Formula; Space group; Case; Functional; Volume [Å³ per atom]
As2 B3 Sb1; I-4m2; +2% biaxial strain in the (001) plane; r2SCAN meta-GGA; 15.6